DFT results

| compound | space group | method | remark | energy of mixing from GaO and AlO in the Immm structure [meV/atom] |
|---|---|---|---|---|
| Al3GaO4 | C2 | r2SCAN0 | doubtful: it includes the strain energy of another functional's geometry | -31.52 |